[r2SCAN+rVV10 shifted to the HSE06 gap] C32H30Ag2N4O8 (P-1): refractive index at long wavelengths = 1.86, electronic permittivity = 3.44, refractive index at 589 nm = 1.92, birefringence at long wavelengths = 0.392, birefringence at 589 nm = 0.461, Abbe number = 16